## interstitial H near the interface of amorphous Al2O3 on ZnO(11-20), 0.8 Å into ZnO from interface 1, bonded to 1 O in charge state +1 and to 2 Zn in charge state -1
HSE06 hybrid DFT results
remark: one site in one model; one charge is only metastable; not converged with the cell's size; its depth differs with its charge; this method missed its lab check; includes rebonding
E_T,vert(0→+1) − E_V(ZnO): 0.90 eV
lattice relaxation energy following the vertical 0 → +1 transition: 4.23 eV
mass-weighted atomic displacement on charge capture or emission, ΔQ (+1/0): 14.9 amu^½ Å